| Compound | Symmetry | System | Theory | Remark | Result |
|---|---|---|---|---|---|
| gaseous NbO(OH)(OiPr)2 | - | name: hydroxodiisopropoxooxoniobium | binary-encounter-Bethe (BEB) theory on Hartree-Fock orbitals with an ωB97M-V threshold | not checked against measurements | total electron-impact ionization cross section at 100 eV 24.4 Å²; total electron-impact ionization cross section at 200 eV 20.3 Å²; total electron-impact ionization cross section at 500 eV 12.3 Å²; total electron-impact ionization cross section at 1000 eV 7.59 Å² |
| m-HfO$_2$ | - | Y atom occupying a Hf lattice site complexed with a Sn atom occupying a Hf lattice site, lowest formation energy configuration for each q | HSE06 | not checked against measurements | defect relaxation volume in charge state -1 at E$_F$ = E$_{VBM}$ 7.9 Å3; relaxation volume in charge state -1 with the Fermi level at the conduction band minimum 7.9 Å3; ∂E^f/∂ε$_{biax}$, (001) plane, tensile ε > 0, q = -1, E$_F$ = VBM -118 meV/%; strain coefficient of the formation energy for uniaxial stress along [100], tension positive, charge state q = -1, E$_F$ = VBM -83 meV/% |
| beta-Si$_3$N$_4$ | - | Al atom occupying a Si lattice site complexed with an Al atom occupying a Si lattice site, charge -1, spin 1/2, about Cs symmetry, nucleus: Al with 4 N at 1.81 to 1.87 Å, part of the defect, 1.87 Å from the atom with the most spin, mean of 2 alike | PBEsol on HSE06 geometries | the isotropic part lacks core polarization | a$_{iso}$(²⁷Al) -18.0 MHz; b(²⁷Al) = (A$_∥$ − A$_{iso}$)/2 0.46 MHz |
| alpha-Al2O3 | R-3c | Sn on Al's site, net spin 1 μB at charge 0 and 0 μB at charge -1 | r2SCAN | one charge is never the lowest (negative U); such energies were too low in their lab check | vertical photoluminescence energy for electron capture at charge 0 0.68 eV; vertical excitation energy from the defect level to the CBM, initial charge state -1 3.64 eV; vertical emission energy for radiative hole capture at charge state -1 3.51 eV; vertical optical ionization energy, hole to the valence band, initial charge state 0 6.47 eV |
| heavily tin-doped BAs (F-43m, 2.3×10²¹ dopant atoms/cm³ on 6.25% of the boron sites) | - | neutral dopants in a periodic supercell, undoped r2SCAN lattice parameters, without SOC | TASK on r²SCAN geometries | not checked against measurements | host-core-aligned shift of the valence band maximum (VBM) with doping 0.031 eV; band-unfolding weight of the VBM state 92 %; tin character of the valence band edge 6.0 %; host-core-aligned shift of the conduction band minimum (CBM) with doping -0.225 eV; retained spectral weight at the conduction band minimum (CBM) 91 %; Sn share of the CB edge 10 % |
| GaN(0001) with 0.75 ML Cl (three per four top-layer Ga atoms) | - | recoil ejection of Cl from the surface, PKA: Cl with 2 Cl–Ga bonds to the surface, depth from topmost atom: 0.24 Å, direction: outward normal, cell: 1.05 nm², temperature: 0 K | r2SCAN | not checked against measurements | unrelaxed removal energy of neutral Cl (all atoms fixed) 4.36 eV |
| amorphous SiO2 with 1.4 free OH per nm² | - | one impact of a neutral 25 eV Xe atom, incident along the normal, on a line that passes 0.34 Å from O 0.6 Å below the top and 1.46 Å from Si 1.2 Å below the top, slab at 0 K, depths below the host's highest atom, negative above it | r²SCAN molecular dynamics | the total energy wasn't well conserved; one trajectory, not a mean; a learned potential made the glass | kinetic energy of the impinging particle at a simulation time of 64.3 fs 7.45 eV; kinetic energy of the impinging particle at a simulation time of 85.3 fs 5.03 eV; kinetic energy of the impinging particle at a simulation time of 176.8 fs 5.13 eV; kinetic energy of the impinging particle at a simulation time of 295.3 fs 0.22 eV; kinetic energy of the impinging particle at a simulation time of 416.8 fs 1.33 eV; kinetic energy of the impinging particle at a simulation time of 578.8 fs 0.70 eV |
| bare Ti(0001) surface | - | surface Ti atom (bonded to H and 9 Ti, and to O of the adsorbate; 0.1 Å above the adsorbate-free surface's top heavy atom; one of 2 alike) beside reacted iPrOH (split into C3H7O (on Ti) and H (on Ti)), areal coverage of 0.84 per square nanometer | r²SCAN+rVV10 | other products may be lower | interatomic distance between bonded Ti and H atoms 2.03 angstrom; minimum Ti–Ti bond length 2.76 angstrom; largest bond length d(Ti–Ti) 3.06 angstrom; bond length between surface Ti and adsorbate O 2.14 angstrom |